crystal	symmetry	case	theory	result	measured
GaO3Sc	R32, #155	-1.2% biaxial strain in the (0001) plane	SevenNet-l3i5 (machine-learned potential)	lowest optical phonon frequency at Γ (imaginary shown as negative) 159.5 cm-1	-
AlLaO3	P21/m, #11	-	PBEsol	lowest optical phonon frequency at Γ (imaginary shown as negative) 99.05 cm-1; average ε∞ 3.741; directionally averaged long-wavelength refractive index 1.934	AlLaO3 (phase not stated): electronic permittivity 4, refractive index 4.98 (at 299792 nm, at 1 THz)
AsCo4Sb3Zr4	P-43m, #215	-	RPBE	lowest optical phonon frequency at Γ (imaginary shown as negative) 99.87 cm-1	-
GaInSb2	P3m1, #156	-1% uniaxial strain along [11-20]	PBE+D3	lowest optical phonon frequency at Γ (imaginary shown as negative) 59.15 cm-1	-
AlFe2O9Sb3	Cmmm, #65	-	PET-OMat-S (machine-learned potential)	lowest optical phonon frequency at Γ (imaginary shown as negative) -270.1 cm-1	-
LuO8Si2Ta	I-4m2, #119	on the lattice of LaSi2TaO8	MACE-MPA-0 (machine-learned potential)	lowest optical phonon frequency at Γ (imaginary shown as negative) 120.3 cm-1	-
Al3As2P	P3m1	-	PBE+D3	lowest optical phonon frequency at Γ (imaginary shown as negative) 68.11 cm-1	-
NiAs-type CoS	P63/mmc, #194	-	PET-OMat-S (machine-learned potential)	lowest optical phonon frequency at Γ (imaginary shown as negative) 79.99 cm-1	-